Simulation summary

We ran GGA-PBE on a neutral Zr-site vacancy (V_{Zr}) (site 3 of 4) in ordered Hf0.125Zr0.875N (space group C2/m) (32-atom supercell, referenced to the pure elements) (remark: doubtful) and found that its E_form is 2.45 eV.
When a neutral C-site vacancy (v_{C}) in Nb2VCN2 (space group I4/mmm) (30-atom supercell, referenced to the pure elements) is calculated with PET-OMat-S (machine-learned potential), the E_form is 0.10 eV.
We ran GGA-PBEsol on the (100) surface of ordered Hf0.5Ti0.5O2 (space group C2/m) (5.0 Å thick film) and found that its E_surf is 1.13 J m-2.
We ran GGA-PBEsol on the (11-20) surface of WSiC2 (space group R3m) (4.6 Å thick film) and found that its workfunction is 4.67 eV.
We ran GGA-PBE on the (110) surface of Cs2SiF6 (space group Fm-3m) (9.4 Å thick film) and found that its electron affinity (EA) is 0.80 eV.
When substitutional Te on the Se site (Te_{Se}) (site 4 of 4) in ordered In0.25Ga0.75Se (space group P3m1) (substitution level 1/16) is calculated with r2SCAN+D3(BJ), the substitutional energy is 0.56 eV.
When the (010) surface of MgZn2O3 (space group Imm2) (14.7 Å thick film) is calculated with GGA-PBE, the average nearest-neighbour interatomic distance is 1.962 Å, the separation of the film's two opposite outermost atomic planes is 12.99 Å and the shortest interatomic distance is 1.876 Å.
When a two-dimensional structure of 4H-CdI2 (1L) is calculated with r2SCAN+D3(BJ), the electron affinity (EA) is 3.72 eV.
We ran GGA-PBEsol on a neutral Si-on-Al antisite (Si_{Al}) in SrAl2Si2 (space group P-3m1) (30-atom host supercell) and found that its mean density of states in a window of roughly ±0.4 eV centred on E_F is 0.173 states/eV per atom.
We ran PBE0@PBE on a sheet of BiSbSeTe2 (space group C2/m) (2 layers) and found that its ionization potential (IP) is 5.27 eV.
We ran SevenNet-l3i5 (machine-learned potential) on MgZnCdO3 (space group Cm) and found that its enthalpy of formation is -1.68 eV atom⁻¹.
When Suzuki-type Li6VCl8 is calculated with BLYP, the largest atomic spin magnetic moment is 2.437 μ_B.
When a neutral Nb-site vacancy (V_{Nb}) in a sheet of NbSe2 (Se-rich environment, 36 atoms per supercell) is calculated with PET-OMAD-S (machine-learned potential), the E_form is 2.42 eV.
When a two-dimensional structure of Sn3S2Se4 (space group C2/m) (1L) is calculated with SevenNet-0+D3(BJ) (machine-learned potential), the cleavage energy is 0.30 J m-2.
We ran GGA-PBE on ordered Hf0.8Zr0.2N (space group Immm) and found that its volume per atom is 11.8 Å^3/atom.
We ran DFT-LDA on the (11-20) surface of GeC5 (space group P3m1) (8.3 Å thick film) and found that its calculated min. direct gap is 0.784 eV.
When PbZnO2 (space group P4mm) is calculated with DFT-LDA (remark: doubtful: it relaxed to a cell whose proportions differ from the given one's by over 8%), the volume per atom is 14.5 Å^3/atom.
When the (10-10) surface of TiCoSi (space group P-62m) (10.4 Å thick film) is calculated with GGA-PBE, the workfunction is 3.93 eV.
When the (110) surface of vacancy-ordered double perovskite Cs2PbCl6 (3.8 Å thick film) is calculated with MACE-MPA-0+D3(BJ) (machine-learned potential), the E_surf is 0.18 J m-2.
We ran GGA-PBEsol on a neutral Sn-site vacancy (V_{Sn}) in Cu3Sn (space group P6_3/mmc) (24-atom host supercell) and found that its mean density of states in a window of roughly ±0.4 eV centred on E_F is 0.293 states/eV per atom.
We ran GGA-PBEsol on the (11-20) surface of Y2Ni2BiSb (space group R3m) (4.5 Å thick film) and found that its ionization potential (IP) is 3.51 eV.
We ran r²SCAN on a two-dimensional structure of P and found that its unit cell dimension a is 3.268 Å and its vertical distance between the top and bottom atoms is 1.216 Å.
When alpha-FeSO4 (space group Cmcm) is calculated with GGA-PBE, the calculated density is 3.498 g/cm^3, the average nearest-neighbour interatomic distance is 1.577 Å, the unit cell dimension a is 5.298 Å, the b-axis lattice constant is 8.105 Å, the lattice constant c is 6.717 Å and the average distance from Fe to its 6 nearest neighbors is 2.160 Å. In experiments on it, the density is 3.65 g/cm³ (α, CrVO4 type, powder, X-ray density).
We ran r²SCAN on the (11-20) surface of EuZn2PAs (space group P3m1) (4.1 Å thick film) and found that its electron affinity (EA) is 2.99 eV.
We ran DFT-LDA on the (110) surface of ordered W0.2Mo0.8 (space group I4/m) (4.9 Å thick film) and found that its mean density of states in a window of roughly ±0.2 eV centred on E_F is 1.049 states/eV per atom.
We ran PET-MAD-S 1.6+D3(BJ) (machine-learned potential) on BaSrBi (space group Imm2) and found that its minimum optical phonon frequency ω_min at the Γ point (imaginary modes negative) is 41.03 cm⁻¹.
We ran GGA-PBEsol on a neutral As vacancy in In3P2As (space group I-4m2) (30-atom cell) and found that its average outward relaxation of the first-neighbor shell around the defect is -0.364 Å and its maximum host-atom displacement is 0.439 Å.
When S substituting for As in Ga2AsSb (space group P3m1) (11.1% S) is calculated with DFT-LDA, the mean density of states in a window of roughly ±0.4 eV centred on E_F is 0.140 states/eV per atom.
We ran BLYP on the (10-10) surface of 4H-SiC (5.3 Å layer with hydrogen surface passivation) and found that its electron affinity (EA) is 1.54 eV.
When HfZrSi2O8 (space group Pm) is calculated with GGA-PBE (remark: doubtful), the hole effective mass m_h* harmonically averaged over directions is 2.626 m_e.
We ran GGA-PBE on the (100) surface of theta-Al2O3 (11.6 Å thick film) and found that its ionization potential (IP) is 6.94 eV.
We ran HSE06@PBE on the (001) surface of scheelite-type ZrGeO4 (10.5 Å thick film) and found that its ionization potential (IP) is 8.76 eV.